DFT results

monoclinic B$_{4}$C(010) covered by orthorhombic LiC(011), fit 2 was studied in r²SCAN+rVV10, where its shortest distance across equals 1.52 Å. Within r²SCAN+rVV10 with HSE06 band edges, hexagonal Sr(0001)/cubic CdSe(110) (remark: this method failed a lab check: a barrier's change between two metals on one substrate) is found to have an electron barrier of -0.344 eV and a hole barrier of 1.73 eV. Within r²SCAN+rVV10 with HSE06 band edges, rhombohedral LaCuO$_{2}$(01$\bar{1}$2)/cubic CaS(100) is found to have a valence offset (film less substrate) of -0.450 eV and a conduction offset (film less substrate) of -0.0287 eV. Within r²SCAN+rVV10 with HSE06 band edges, Fm-3m CoSi2(111) on R-3m Bi2GeTe4(0001) (remark: this method failed a lab check: a barrier's change between two metals on one substrate) is found to have a hole barrier of 0.726 eV. Within r²SCAN+rVV10, BaSnF6 (10-10) on monoclinic HfZrO4 (001) [ferroelectric hafnia (100)] is found to have a work of separation of 1.34 J/m², a shortest distance across of 1.99 Å and an interface dipole of -0.841 eV. MAX-phase Zr$_{2}$InN(0001) covered by hexagonal NbN(10$\bar{1}$0) was studied in r²SCAN+rVV10, where its work of separation equals 4.41 J/m², its shortest distance across equals 2.07 Å and its contact potential equals 1.05 eV. Within r²SCAN+rVV10, rhombohedral KNdS$_{2}$(10$\bar{1}$4) covered by cubic LaSe(100) is found to have a shortest distance across of 2.90 Å and an interface dipole of -0.250 eV. Within r²SCAN+rVV10 with HSE06 band edges, orthorhombic SrGd$_{2}$O$_{4}$(001)/rhombohedral AgInO$_{2}$(01$\bar{1}$2) (remark: 4f levels left out) is found to have a valence offset (film less substrate) of -0.676 eV and a conduction offset (film less substrate) of 2.79 eV. anti-Ruddlesden–Popper Ca$_{4}$Bi$_{2}$O(001) covered by fcc Pt(111) was studied in r²SCAN+rVV10, where its shortest distance across equals 2.76 Å and its interface dipole equals 2.57 eV. antifluorite Mg$_{2}$Si(111) covered by hexagonal NdGa$_{2}$(10$\bar{1}$1) was studied in r²SCAN+rVV10 (remark: this method failed a lab check: work of separation), where its work of separation equals 1.29 J/m². Within r2SCAN, Mn4FeGe3 (P-31m) is found to have a volume of 13.9 Å³ per atom. Within r²SCAN+rVV10, tetragonal LaCuOSe(100) covered by half-Heusler YNiSb(110) is found to have a work of separation of 1.30 J/m², a shortest distance across of 2.09 Å and an interface dipole of 0.967 eV. In0.5Ga0.5As/In0.625Al0.25Ga0.125As0.8125P0.1875 on InP(001) was studied in HSE06 with spin–orbit coupling, where its electron barrier from the first layer into the second equals 0.262 eV, its hole barrier from the first layer into the second equals 0.186 eV, its computed first layer's gap equals 0.652 eV and its computed second layer's gap equals 1.10 eV. Within r2SCAN, Pt2Mo-type Ni$_{2}$V is found to have a shear modulus of 95 GPa and a Young's modulus of 250 GPa. the Hg$_{0.5}$Mg$_{0.5}$S$_{0.4375}$Te$_{0.5625}$/CdSeTe (Te content 81.25%) interface grown on Zn$_{0.25}$Mg$_{0.75}$Te(001) was studied in HSE06 with spin–orbit coupling, where its electron barrier from the first layer into the second equals 0.290 eV, its hole barrier from the first layer into the second equals -0.278 eV, its computed first layer's gap equals 1.14 eV and its computed second layer's gap equals 1.16 eV. Within r²SCAN+rVV10, tetragonal BaZrN$_{2}$(001) covered by cubic NaBr(100) is found to have a work of separation of 0.650 J/m², a shortest distance across of 2.81 Å and an interface dipole of 1.81 eV. Within r²SCAN+rVV10, R-3m Sb2Te2Se(0001) on P63/mmc MoS2(0001) is found to have a work of separation of 0.282 J/m², a shortest distance across of 3.58 Å and an interface dipole of -0.126 eV. Within r²SCAN+rVV10, Cmce Ba2PdF6(100) on Pm-3m RbCaF3(100) is found to have a work of separation of 0.911 J/m², a shortest distance across of 2.19 Å and an interface dipole of 1.21 eV. Within r²SCAN+rVV10, cubic BeS(100) covered by cubic BaO(100) is found to have a work of separation of 1.51 J/m², a shortest distance across of 1.48 Å and an interface dipole of -1.85 eV. CaFI on GaSe was studied in r²SCAN+rVV10 with HSE06 band edges (remark: this method failed a lab check: barrier for holes), where its hole barrier from the lower sheet into the upper equals 0.712 eV. Within r2SCAN, Al$_{2}$N$_{3}$Ti$_{5}$ (R$\bar{3}$m) is found to have a volume of 12.3 Å³ per atom. Within r²SCAN+rVV10, cubic PrB$_{6}$(111) covered by bcc Li(110) is found to have a work of separation of 1.46 J/m², a shortest distance across of 2.23 Å and a contact potential of -0.879 eV. Within r²SCAN with HSE06 band edges, Pd on InGaP2(110) (remark: this method failed a lab check: a barrier's change between two contacts on one III–V crystal; this method failed a lab check: a barrier's change between two nitrides or other such compounds on Si or Ge) is found to have an electron barrier of 0.954 eV and a hole barrier of 0.779 eV. cubic La$_{2}$Hf$_{2}$O$_{7}$(110) covered by cubic LaN(100) was studied in r²SCAN+rVV10, where its work of separation equals 1.22 J/m², its shortest distance across equals 2.11 Å and its interface dipole equals -0.496 eV. P6/mmm TiB2(10-12) on P21/m Zn3Mo2O9(101) was studied in r²SCAN+rVV10 (remark: this method failed a lab check: work of separation), where its work of separation equals 2.98 J/m². Within r²SCAN+rVV10 with HSE06 band edges, PbBi2Te4 on PtO2 is found to have an electron barrier from the lower sheet into the upper of -0.461 eV. Within r2SCAN, GeO$_{8}$Ti$_{3}$ (P2/m) is found to have a volume of 10.1 Å³ per atom. Within r²SCAN+rVV10 with HSE06 band edges, orthorhombic Ca$_{2}$SiO$_{4}$(010)/hexagonal AgCoO$_{2}$(0001) is found to have a valence offset (film less substrate) of -2.34 eV and a conduction offset (film less substrate) of 0.799 eV. Within r²SCAN+rVV10, cubic GaN(100) covered by CrB-type NiB(010) (remark: this method failed a lab check: work of separation) is found to have a work of separation of 3.65 J/m². Within HSE06 with spin–orbit coupling, the In$_{0.125}$Ga$_{0.875}$As$_{0.3125}$P$_{0.6875}$/AlGaAs (Al content 43.75%) interface grown on AlAs$_{0.9375}$P$_{0.0625}$(001) is found to have an electron barrier from the first layer into the second of 0.120 eV, a hole barrier from the first layer into the second of 0.0315 eV, a computed first layer's gap of 1.76 eV and a computed second layer's gap of 1.91 eV. Within r²SCAN+rVV10 with HSE06 band edges, I-42d CuGaSe2(110) on I-42d CuInS2(110) is found to have a valence offset (film less substrate) of 0.249 eV and a conduction offset (film less substrate) of 0.425 eV. F-43m BeTe(111)A on Cmcm La3TaO7(110), fit 3 was studied in r²SCAN+rVV10 with HSE06 band edges, where its valence offset (film less substrate) equals 2.43 eV and its conduction offset (film less substrate) equals -0.112 eV.